Calculations on ordered In₀.₂Ga₀.₈P₀.₆As₀.₄ (R3m, No. 160) (uniaxial strain ε = +1.5% along [11-20]) with DFT-HSE06 yield an average volume per atom of 22.6 Å³ per atom.
With DFT-PBEsol, we obtain for BaAu2Ga2 (I4/mmm) an average volume per atom of 22.4 Å³ per atom.
Calculations on ZrNi₂Ge₂ (I4/mmm, No. 139) with DFT-r2SCAN yield an average volume per atom of 14.6 Å³ per atom.
Calculations on ordered Hg₀.₇₅Zn₀.₂₅Te (Pm, No. 6) (uniaxial strain ε = -3.6% along [100]) with GAM yield an average volume per atom of 36.8 Å³ per atom.
Calculations on InAlGa2As4 (Amm2) with DFT-HSE06 yield an average volume per atom of 24.3 Å³ per atom.
With HISS, we obtain for TaGeP (P4/nmm, No. 129) an average volume per atom of 15.6 Å³ per atom.
Calculations on InAl₂GaAsBi₃ (Pm, No. 6) with SOGGA yield an average volume per atom of 30.5 Å³ per atom.
With DFT-r2SCAN, we obtain for PdV₂ (C2/m, No. 12) an average volume per atom of 13.7 Å³ per atom.